With PBE, we obtain for the (010) facet of TaNb₅P₆ (Imm2, #44) (d_slab = 5.0 Å) a surface formation energy of 2.7 J/m².